Calculated properties

According to r2SCAN+U, La3 O8 Se2 Ti3 (P21/m, No. 11) has an electron density of states mass of 2.8 m_e, an effective density of conduction states at 300 K of 1.2e+20 per cm³, a distance to the next conduction band of its spin of 0.01 eV, a hole mass of 31 m_e, a hole density of states mass of 9.4 m_e and an effective density of valence states at 300 K of 7.2e+20 per cm³.
At the DFT-r2SCAN level, Cu1 La1 P2 Rh1 (I-4m2, No. 119) shows a formation energy of -0.99 eV/atom.
At the DFT-r2SCAN level, Ag2 In2 La3 (C2/m, No. 12) shows a shear modulus of 20.7 GPa, a Young's modulus of 54.7 GPa, a Poisson ratio of 0.32, a density of 6.90 g/cm³, a hydrostatic bulk modulus of 49.5 GPa and a universal anisotropy index of 0.65.
According to r2SCAN+rVV10, C10H9ClO3 (P-1) has a gap slope with pressure of -72.6 meV/GPa, a calculated gap slope with log volume of 0.98 eV, a calculated least direct gap slope with log volume of 1.02 eV and a hydrostatic bulk modulus of 13.4 GPa.
According to DFT-r2SCAN, Mo2 V2 W1 (R-3m, No. 166) has a states at Fermi level with spin-orbit coupling of 0.53 per eV per atom.
According to r2SCAN+U, FeIn2O4 (I41/amd) has a mean Bader charge (Fe) of 1.45 e, a mean Bader charge (In) of 1.92 e and a mean Bader charge (O) of -1.32 e.
According to DFT-r2SCAN, cesium uranyl trinitrate (CsUO2(NO3)3) (R-3c, No. 167) has a mean Bader basin volume (Cs) of 36.0 Å³, a mean Bader basin volume (U) of 14.8 Å³, a mean Bader basin volume (N) of 6.1 Å³ and a mean Bader basin volume (O) of 16.7 Å³.
According to DFT-r2SCAN, C17H19N (P-1, No. 2) has a r2SCAN gap without the coupling of 3.77 eV.